GGA-PBEsol predicts that the (010) surface of HfW2RuO8 (space group Cmm2) (10.3 Å film) has an electron work function of 4.28 eV.
In the lab, InS (β, orthorhombic, Pnnm) shows a band gap of 2.07 eV (indirect). HSE06+D3 gives indium monosulfide (InS) (space group P-1) (remark: doubtful: it relaxed to a cell whose proportions differ from the given one's by over 8%) a calculated band gap of 2.51 eV.